Simulation summary

Compound; Symmetry; Case; Method; Remark; Defect formation enthalpy ΔH_f [eV]; measured
Hf2 Si8 Ti1 W1; C222; neutral carbon at an interstitial site, 24-atom cell, from the pure elements; LDA; doubtful: it includes the strain energy of another functional's geometry; 2.2; -
ordered Ge₀.₅Sn₁.₅SiN₄; C2; neutral silicon-on-tin antisite defect (site 2 of 2), 28-atom cell, from the pure elements; LAK; doubtful: it includes the strain energy of another functional's geometry; -3.4; -
Pd1 Ru1 Si4; R-3m; neutral vacant silicon site (10-fold site), 24-atom cell, from the pure elements; PET-OMat-S (machine-learned potential); -; 1.3; -
ordered MgGa₀.₅Al₁.₅O₄; R-3m; neutral vacant aluminum site, 28-atom cell, from the pure elements; MACE-MPA-0 (machine-learned potential); -; 12.0; -
Al8 Cu2 Pt1 Ru1; C222; neutral vacant aluminum site (next to 11 Al, 2 Cu, 1 Pt and 1 Ru), 36-atom cell, from the pure elements; PBE; doubtful: it includes the strain energy of another functional's geometry; 1.5; -
ZnFe2O4; I41/amd; neutral Fe-on-Zn antisite, 28-atom cell, from the pure elements; PBEsol; doubtful: it includes the strain energy of another functional's geometry; 0.5; -
ordered ZrS₁.₅Te₀.₅; P3m1; neutral vacant sulfur site (site 1 of 3), 24-atom cell, from the pure elements; PET-OMAD-S (machine-learned potential); doubtful: it includes the strain energy of another functional's geometry; 3.7; -
Ga2SeS; P3m1; neutral Se vacancy (site 1 of 2), 32-atom cell, from the pure elements; PBE+D4; doubtful: it includes the strain energy of another functional's geometry; 2.8; -
tetragonal YOCl; P4/nmm; neutral O vacancy, 24-atom cell, from the pure elements; PBE; -; 6.3; -
ordered Ga₀.₅Al₀.₅P; R3m; neutral vacant phosphorus site (next to 3 Al and 1 Ga), 28-atom cell, from the pure elements; LDA; doubtful: it includes the strain energy of another functional's geometry; 4.3; -
ordered AgTa₀.₅Nb₀.₅O₃; R-3; neutral tantalum-on-niobium antisite defect, 40-atom cell, from the pure elements; PET-OMat-S (machine-learned potential); -; -1.2; -
ordered In₀.₅Ga₀.₂₅Al₀.₂₅Sb; P1; neutral vacant antimony site (next to 1 Al, 2 Ga and 1 In), 32-atom cell, from the pure elements; AM05; doubtful: it includes the strain energy of another functional's geometry; 2.8; -
HgZnSeTe; P3m1; neutral Hg interstitial, 36-atom cell, from the pure elements; MACE-MPA-0 (machine-learned potential); -; 1.5; -
Cl6 Cs2 Ge1 Hg1; Amm2; neutral vacant chlorine site (next to 1 Ge and 1 Hg), 30-atom cell, from the pure elements; PBE+D3(BJ); doubtful: it includes the strain energy of another functional's geometry; 1.8; -
As3 Cl1 I2 Sn6; C2/m; neutral vacant iodine site, 36-atom cell, from the pure elements; PBE; -; 1.7; -
Mg1 O4 Ti2; I4₁/amd; neutral vacant magnesium site, 28-atom cell, from the pure elements; PET-OMAD-S (machine-learned potential); -; 1.6; -
ordered Mg₀.₅Hg₀.₂₅Zn₀.₂₅O; P4/mmm; neutral vacant magnesium site, 32-atom cell, from the pure elements; MACE-MPA-0 (machine-learned potential); -; 3.5; -
sulvanite-type Cu₃VSe₄; -; neutral vacant copper site, 32-atom cell, from the pure elements; PET-OMat-S (machine-learned potential); -; 0.7; -
MoSSe; P-6m2; neutral Mo vacancy (next to 6 Se), 24-atom cell, from the pure elements; r2SCAN+D3(BJ); -; 5.6; -
Al2 B2 O7 Sr1; R32; neutral vacant oxygen site (2-fold site), 36-atom cell, from the pure elements; PBEsol; doubtful; 5.6; -
Fe1 Ni6 Pt1; Fm-3m; neutral vacant platinum site, 32-atom cell, from the pure elements; r²SCAN; -; 2.5; -
As1 Sb1; R3m; neutral carbon at an interstitial site, 32-atom cell, As-rich; r²SCAN; -; 3.4; -
Al1 B1 N2; R3m; neutral vacant aluminum site, 28-atom cell, from the pure elements; MACE-MPA-0 (machine-learned potential); -; 5.3; -
ordered Sn₀.₂Si₀.₃Ge₀.₅; Cm; neutral germanium-on-silicon antisite defect (site 1 of 2), 30-atom cell, from the pure elements; PBEsol; -; 0.0; -
Al4 C3; C2/m; neutral vacant carbon site (6-fold site), under +1.2% of biaxial strain in the (11-20) plane, 28-atom cell, Al-rich; PBE; -; 2.2; -
ordered SnS₁.₂₅Te₀.₂₅Se₀.₅; Cm; neutral vacant sulfur site (site 4 of 4), 24-atom cell, from the pure elements; PET-OMAD-S (machine-learned potential); -; 1.4; -
ordered W₀.₈Mo₀.₂N; P-6m2; neutral vacant nitrogen site (site 3 of 3), 40-atom cell, from the pure elements; rev-vdW-DF2; doubtful: it includes the strain energy of another functional's geometry; 0.7; -
W; -; neutral tungsten self-interstitial, 32-atom cell, from the pure elements; PET-OMAD-S (machine-learned potential); -; 12.4; -
InSb3Se3Te3; -; neutral Te-on-Se antisite (site 2 of 3) in a sheet, 20-atom cell, from the pure elements; optB88-vdW; doubtful: it includes the strain energy of another functional's geometry; 0.2; -
C3 Ge1 Si4; Amm2; neutral germanium self-interstitial, 48-atom cell, from the pure elements; PET-MAD-S 1.6 (machine-learned potential); -; 5.9; -
t-Te; -; neutral single vacancy, 27-atom cell, from the pure elements; PBE+D3(BJ); doubtful; 0.8; Te (P3121): vacancy formation energy 0.8 eV (single crystal, approximate, from quenched-in acceptor concentration attributed to vacancies, quenching)
rhombohedral GeSe; R3m; neutral germanium-on-selenium antisite defect, 32-atom cell, Ge-rich; PBE; doubtful: it includes the strain energy of another functional's geometry; 1.3; -